DFT results

r2SCAN predicts that a (1 0 0)-oriented surface of Fe-Ni-Ga compound Fe3Ni4Ga (I4/mmm) (3.5 Å slab) has a mean density of states in a window of roughly ±0.2 eV centred on E_F of 0.705 states/eV per atom, a spin polarisation in the vicinity of the Fermi level of -45.99 % and a max. atomic spin moment m_s of 3.240 Bohr magnetons. PBEsol predicts that a (0 1 0)-oriented surface of Zr3C2O (C2/m) (4.9 Å slab) has a mean density of states in a window of roughly ±0.2 eV centred on E_F of 0.309 states/eV per atom. PBEsol predicts that a (100)-oriented film of scandium hafnium nitride (Sc5HfN4) (≈13-Å-thick layer, indices in the ordered crystal's lattice basis) has a mean density of states in a window of roughly ±0.2 eV centred on E_F of 0.472 states/eV per atom. r2SCAN predicts that the Mn-Fe-Co compound Mn2Fe2Co3 (Imm2) has a mean density of states in a window of roughly ±0.2 eV centred on E_F of 0.906 states/eV per atom, a spin polarisation in the vicinity of the Fermi level of -9.58 % and a max. atomic spin moment m_s of 2.837 Bohr magnetons. optB88-vdW predicts that La4YIn5 (P4/mmm) has a mean density of states in a window of roughly ±0.2 eV centred on E_F of 0.559 states/eV per atom. WC predicts that the Y-Zn compound Y5Zn (P4/mmm) has a mean density of states in a window of roughly ±0.2 eV centred on E_F of 1.298 states/eV per atom. PBEsol gives the Ca-Au-Ga compound Ca2AuGa (Amm2) a mean density of states in a window of roughly ±0.2 eV centred on E_F of 0.807 states/eV per atom and an average electron speed at the Fermi level of 4.162 10⁵ m/s. HSE06 gives the (11-20) surface of SrLaTeSe (R3m) (6.6 Å film) a mean density of states in a window of roughly ±0.2 eV centred on E_F of 0.316 states/eV per atom. PBEsol gives a (11-20)-oriented surface of Fe-Co-Ni compound Fe2CoNi3 (P-3m1) (7.4 Å slab) a mean density of states in a window of roughly ±0.2 eV centred on E_F of 1.127 states/eV per atom, a spin polarisation in the vicinity of the Fermi level of -69.37 % and a max. atomic spin moment m_s of 2.929 Bohr magnetons. r2SCAN gives the Ru-Rh-Ga compound RuRh2Ga3 (P4/mmm) a mean density of states in a window of roughly ±0.2 eV centred on E_F of 0.265 states/eV per atom. r2SCAN+SOC predicts that the (100) surface of YCu4Zn2 (I4/mmm) (6.4 Å film) has a mean density of states in a window of roughly ±0.2 eV centred on E_F of 0.428 states/eV per atom. PBEsol predicts that a (0 0 1)-oriented surface of Pd-Cu compound PdCu2 (I4/mmm) (13.4 Å slab) has a mean density of states in a window of roughly ±0.2 eV centred on E_F of 0.336 states/eV per atom.